DFT results

Crystal & Space group & Theory & Result \\
\hline
Y$_4$SiSbSe$_2$ & P2/m, No. 10 & r2SCAN+rVV10 & E$_f$ -1.64 eV/atom \\
C11H6ClMnO4S & P-1 & r2SCAN+rVV10 & ratio of bulk to shear moduli (K/G) 1.95; longitudinal wave velocity 3.24 km s⁻¹; transverse speed of sound 1.79 km s⁻¹; average sound speed v$_{avg}$ 1.99 km s⁻¹; Debye temperature 257 K; lower limit of lattice thermal conductivity 0.71 W/(m·K) \\